Simulation summary

Formula & Space group & Case & Theory & Remark & Result \\
\hline
polar orthorhombic ZrO$_2$ (space group Pca2_1) with 12.5% of the cations replaced by Y and 12.5% by Nb & - & zero stress, single Zr$_{24}$Y$_4$Nb$_4$O$_{64}$ SQS, single domain, axis 1 ∥ long axis, axis 3 ∥ P (fluorite reference) & r2SCAN meta-GGA & not checked against measurements & stiffness coefficient C11 277 GPa; stiffness coefficient C22 353 GPa; stiffness coefficient C33 349 GPa; stiffness coefficient C23 111 GPa; stiffness coefficient C13 74 GPa; stiffness coefficient C12 99 GPa \\
low quartz (SiO$_2$) & - & Si-site Zr next to a missing O atom (ZrSi–VO), q = 0 & r2SCAN meta-GGA & the vacancy's electrons may be shared out unevenly & Bader partial charge q on one silicon atom lying 2.1 Å from the defect center 1.99 e; Bader partial charge q on one oxygen atom lying 2.2 Å from the defect center -1.43 e; ⟨q$_{Bader}$⟩ over 2 O atoms at 2.3 Å from the defect centre -1.43 e; Bader partial charge q on one oxygen atom lying 3.0 Å from the defect center -1.62 e; Bader partial charge q on one oxygen atom lying 3.2 Å from the defect center -1.63 e; ⟨q$_{Bader}$⟩ over 2 O atoms at 3.3 Å from the defect centre -1.62 e \\
substitutional Al on the Ti site in the TiN(001)/m-HfO$_2$(010)/TiN(001) MIM stack, O-rich by 7.5 per nm² & - & at interface 1, in the electrode monolayer next to the oxide, with 5 N–defect and 1 O–defect bonds, 9.4×10¹³ cm⁻² & LAK & one site in one model & net Bader charge of the Al atom 2.54 e \\
perovskite polymorph of LaAlO$_3$ & - & (001) film at +2% biaxial strain, space group Imma, pseudocubic axes a ≤ b, single domain at 0 K and fixed strain & r²SCAN+rVV10 with PBEsol's Born charges and ε∞ & not checked against measurements & out-of-plane dielectric constant between fields of ±1 MV/cm 24.1; P$_{ind}$ normal to the film (E = 1 MV/cm) 2.04 μC cm⁻²; out-of-plane energy storage density at 1 MV/cm 1.02 J/cm³ \\
non-crystalline In–Ga–Zn oxide with [In]:[Ga]:[Zn] = 3:1:2 & - & In atom (bonded to 5 O; 3.74 Å from the defect) at an O vacancy (charge +2; the missing O was bonded to 1 In, 1 Ga and 2 Zn; nearest metals Zn at 2.3 Å, In at 2.7 Å, Zn at 2.7 Å, Ga at 2.9 Å and Ga at 3.3 Å) & r2SCAN meta-GGA & not checked against measurements; a learned potential made the glass; without the cell's charged background, about 0.2 eV higher per unit of positive charge; with the core hole its sign may differ & initial-state indium 1s core-electron binding energy minus its mean value in the film without defects -0.08 eV; In 1s binding energy shift without final-state effects, relative to the same atom in the absence of the defect -0.38 eV \\
diamond cubic Si & Fd-3m & interstitial C next to interstitial H, charge +1, Cs symmetry, local vibrational mode: the 2nd highest of 7, a bend or wag of H across its bond to C & HSE06 at r²SCAN's lattice & - & harmonic vibrational frequency (64-site supercell, single k-point) 1083 cm^-1 \\
HfZrO4 & Pc & Cr on Hf's site, an ordered alloy, in its lowest form at each charge & HSE06 hybrid DFT & not checked against measurements & transition level ε(0/1-) measured from the VBM 1.66 eV; pressure coefficient of the energy separation from the VBM up to the (0/-1) level 11 meV/GPa; pressure coefficient of the (0/-1) transition level relative to the conduction band, as depth below the CBM 0 meV/GPa \\
K single atom + V_S(top) in free-standing 1T-ZrS$_2$ monolayer & - & adatom arriving from the upper side, at its relaxed position & r²SCAN+rVV10 & - & Bader effective charge of K, positive for electron loss 0.90 e; shortest potassium–sulfur distance 3.16 Å; shortest potassium–zirconium distance 4.11 Å \\
gas-phase ion-pair dissociation e⁻ + WO$_2$(OH) → WO(OH)⁺ + O⁻ + e⁻ & - & - & CCSD(T)//ωB97X-D3(BJ) & not checked against measurements & minimum energy thermochemically required for the reaction at 0 K 13.91 eV \\
Mo(110)-(2×1) with 0.5 ML of O in threefold hollow sites & - & N atom (in N2; bonded to N) of reacted N2O (split into N2 (on Mo) and O (on Mo)), adsorbed at a surface density of 0.89 × 10¹⁴ per cm² & r²SCAN+rVV10 & other products may be lower & N–N bond length 1.11 Å; height h above the top non-H atom of the adsorbate-free slab 2.1 Å \\
pristine RuAl(110) & - & surface Ru atom (bonded to 6 Al and 4 Ru, and to Si of the adsorbate; level with the adsorbate-free surface's top heavy atom) beside reacted SiF4 (split into F3Si (on Ru) and F (on Al and Ru)), adsorbed at a surface density of 1.00 × 10¹⁴ per cm² & RPBE ΔSCF on r²SCAN+rVV10 geometries & its lab check passed, but had no case like this; its calibration, in a metal, may not carry over; other products may be lower & Ru 3d5/2 binding energy (referenced to the Fermi level, calibrated to one measured line) 278.92 eV \\
gas-phase ion-pair dissociation e⁻ + InOF → InF⁺ + O⁻ + e⁻ & - & - & CCSD(T)//ωB97X-D3(BJ) & not checked against measurements & minimum energy thermochemically required for the reaction at 0 K 10.71 eV \\
monoclinic HfO$_2$ & P2$_1$/c & Hf-site Li (LiHf), charge -2, spin 1/2, about C1 symmetry, nucleus: O with 3 Hf at 2.03 to 2.16 Å, 2.8 Å from the atom with the most spin & r²SCAN on HSE06 geometries & this charge is never the stable one; in a test radical the isotropic part was over 25% off the all-electron value & ¹⁷O isotropic hyperfine coupling constant -9.34 MHz; anisotropic ¹⁷O hyperfine coupling constant b (A∥ = a + 2b) -8.37 MHz \\
α-AlF$_3$(01$\bar{1}$2), five-coordinated site & - & reaction Al(py)2* + 3 F* → Al vacancy + AlF3(py)2(g) (py = pyridine) at a top Al atom (originally bonded to 5 F), 1.92 nm^2 surface supercell & RPBE//r²SCAN+rVV10 & not checked against measurements; a state may be metastable & etch product desorption energy 0.99 eV \\
clean Si(001)-2×1 with a single Sn atom immediately beneath the site & - & reaction SiH2Cl2(g) → SiHCl2* + H* (dissociative adsorption) at the two atoms of one dimer (bare Si and bare Si), periodic surface cell, 2.36 nm² & r²SCAN+rVV10 & - & TS distance between the two Si atoms that become bonded 2.87 Å; R(H-Si) in the transition-state geometry, new bond 1.66 Å; TS bond length of the Si–H bond that is cleaved 1.62 Å; ν$_i$(TS), lower bound 81 cm^-1 \\
gaseous Se(SMe)2 & - & name: bis(methanethiolato)selenium & ωB97X-D3(BJ) & - & Se–S interatomic distance (central atom to ligand) 2.171 Å; ∠S–Se–S 102 deg \\